Q: What does ωB97X-D3(BJ) give for the reactant complex of the gas-phase ligand exchange AlH(C2H5)(CH3) + Zn(C2H5)2 → AlH(C2H5)2 + Zn(C2H5)(CH3) (singlet)?
A: The Al-C distance (bond that the reaction breaks) is 1.96 Å, the Al-C Mayer bond order (bond that the reaction breaks) is 1.13, the Zn-C distance (bond that the reaction breaks) is 2.28 Å, the Zn-C Mayer bond order (bond that the reaction breaks) is 0.35, the Al-C distance (bond that the reaction forms) is 2.08 Å and the Al-C Mayer bond order (bond that the reaction forms) is 0.70.